Simulation summary

compound, symmetry, system, functional, remark, result
"hydroxylated monoclinic HfO2(-111), with 2.3 terminal OH and 2.3 bridging OH per nm²", -, "C atom (bonded to H and 2 C) of intact adsorbed hexafluoroacetylacetone (enol), coverage 0.76 per nm²", PBEsol ΔSCF on r2SCAN+rVV10 geometries, "not checked against measurements; at best metastable, as a reacted form is lower; a bond of the surface opens", C 1s binding energy minus that of C attached to H and 2 C in gas-phase hexafluoroacetylacetone -2.13 eV
gas-phase reaction RuF3 + NH3 → RuF2(NH2) + HF, -, -, transition-state theory on ωB97M(2)//PBE0-D3(BJ), not checked against measurements; the saddle lies below the separated products; a ground state's spin is unsure; the reactants first form a complex; the products need a change of spin; the barrier from the reactants' complex may be much higher, log10 k_eff (s⁻¹) per molecule at 100 Pa co-reactant pressure and 200 °C 6.8; log10 k_eff (s⁻¹) per molecule at 100 Pa co-reactant pressure and 300 °C 6.0; log10 k_eff (s⁻¹) per molecule at 100 Pa co-reactant pressure and 400 °C 5.5
amorphous 2:1:1 indium-gallium-zinc oxide, -, "In atom (with a share of the trapped electrons; neighbours O at 2.12, 2.25, 2.26 and 2.30 Å; nearest metal Zn at 2.90 Å; 2.6 Å from the defect) at interstitial H (charge -1; as a hydroxyl; nearest metals In at 2.6 Å, Zn at 2.6 Å, In at 2.6 Å, In at 2.6 Å and Zn at 2.7 Å)", r²SCAN, "not checked against measurements; a learned potential made the glass; it may ionize in a larger cell; metals trap two of the electrons, and in HSE06 such forms are almost never as stable as charge +1; without the cell's charged background, about 0.2 eV higher per unit of positive charge; with the core hole its sign may differ", initial-state In 1s binding energy relative to the average for indium in the defect-free film 0.27 eV; initial-state chemical shift of the In 1s XPS binding energy from the same atom's defect-free value -0.01 eV
additional copper atom in the amorphous Sc2O3 matrix, -, "+1 charge state, average over supercells", r²SCAN, a learned potential made the glass, Q_Bader(Cu) at the initial minimum of the migration path 0.60 e; net spin moment at the start of migration 0 μ_B; distance between Cu and the closest neighboring atom in the initial configuration for migration 1.81 Å; strain energy of the glass in the initial state of migration 0.81 eV
Rh3InPbS2, R-3m, r2SCAN structure, r2SCAN+SOC + Boltzmann transport with a constant relaxation time, the same calculation in r2SCAN missed its lab check on Hall coefficients for a constant mean free path; a component's sign depends on the scattering that is assumed; so anisotropic that a polycrystal's value can lie far from the mean, "initial slope dρ_H/dB of the ordinary Hall resistivity for B ∥ a at 295 K (negative if electron-like) 43.2 ×10⁻¹⁰ m³/C; ordinary part of the weak-field Hall coefficient at 295 K for H//c (R_H < 0 if electron-like) 18.1 ×10⁻¹⁰ m³/C; orientation-averaged normal Hall coefficient at 295 K (low field, negative for n-type conduction) 34.8 ×10⁻¹⁰ m³/C"
C2H4(ads) → 2 CH2(ads) on NiSi2(111) with Si termination, -, -, harmonic transition-state theory on r2SCAN+rVV10//rev-vdW-DF2, "the same calculation in rev-vdW-DF2 missed its lab check on barriers; the barrier may be too low, as DFT didn't follow the whole path", "log10 of the forward rate constant in s⁻¹ at 200 °C -4.3; log10 of the forward rate constant in s⁻¹ at 300 °C -1.3; log10 of the forward rate constant in s⁻¹ at 400 °C 0.9; log10 k_b (s⁻¹ per site, unit coverages) at 300 °C 6.4; log10 of the reactive uptake coefficient per gas-surface collision at T = 300 °C -7.1"
low-density non-crystalline InGaZnO4 (mass density 5.24 g/cm³), -, "In atom (neighbours O at 2.08, 2.12, 2.12, 2.16 and 2.28 Å; nearest metal In at 3.15 Å; 4.24 Å from the defect) at an O vacancy (charge +1; the missing O was bonded to 2 Ga and 1 Zn; nearest metals Ga at 1.8 Å, Ga at 1.8 Å, Zn at 2.2 Å, Ga at 3.2 Å and In at 3.4 Å)", HSE06 on r2SCAN geometries, a learned potential made the glass; this form is never the stable one in HSE06, s-channel spin population in the atom's projector augmented-wave sphere 0.003 electrons; p-electron spin moment of the atom within its PAW sphere 0.003 electrons; d-projected spin population within the atomic PAW sphere 0.001 electrons
cubic GaAs (gallium(III) arsenide), No. 216, "germanium replacing gallium at the intrinsic stacking fault on the (111) plane, net charge +1, measured from its energy in the bulk on whichever side of the polar fault is lower in energy", HSE06 on r2SCAN geometries (VASP), not checked against measurements; uncertain by about 0.005 eV from the potential step across the fault, "segregation energy in a hexagonally stacked layer 0.4 Å from the fault centre towards the cation face -0.004 eV; site energy E_site in hexagonal (ABA) stacking at a distance of 2.9 Å from the central plane of the fault in the anion-face direction 0.005 eV; E_site at d = 3.7 Å from the fault center (cation-face side, cubic layer) -0.007 eV"
polar orthorhombic (Pca21) ZrO2 with Ce on 6.25% of the cation sites, -, "(111) film at -2% biaxial strain, one quasi-random Zr30Ce2O64 cell, uniform polarization reversal with the polar and spacer layers swapping roles", GGA-PBEsol, the same calculation in r2SCAN+rVV10 missed its lab check; real films switch at far lower fields, "intrinsic E_c from the steepest slope of the path (forward) 5.9 MV/cm; intrinsic switching field from the maximum slope of the energy path, backward 5.9 MV/cm"
hydrogen interstitial close to the amorphous Al2O3/amorphous InGa3Zn2O8 interface, -, "distance to interface 2 = 2.4 Å, in a-Al2O3, CN(O) = 1 at q = +1, CN(Al) = 2 at q = -1", HISS, one site in one model; a metastable level in HSE06; the same calculation in HSE06 missed its lab check, thermodynamic charge-state transition energy (0/-1) measured from the valence band top of amorphous InGa3Zn2O8 2.87 eV
the transition state of the gas-phase reaction CoCp(CO) + C6H5OH → CoH(OC6H5)Cp(CO), -, "triplet path; second reactant: a molecular model of a phenolic hydroxyl; surface modeled: an oxidised carbon mask, or a resist", ωB97X-D3(BJ), -, H-O distance (breaking bond) 1.60 Å; H-O Mayer bond order (breaking bond) 0.17; Co-H distance (forming bond) 1.47 Å; Mayer bond order between the bond-forming Co and H atoms 0.65; Co-O distance (forming bond) 1.95 Å; Mayer bond order between the bond-forming Co and O atoms 0.64
polar orthorhombic (space group No. 29) ZrO2 co-substituted with Y (6.25% of cation sites) and Gd (6.25% of cation sites) plus compensating O-site vacancies (3.12% of O sites), -, "stress-free, one Zr28Y2Gd2O62 SQS, monodomain, 1 = long axis, 3 = polarization direction with fluorite as the nonpolar reference", r2SCAN+rVV10, a more distorted form of the stress-free polar phase is lower, clamped-ion term e33^(0) 0.54 C/m2; ionic contribution to the piezoelectric coefficient e33 -1.54 C/m2; elastic constant C33 without internal-strain relaxation 413 GPa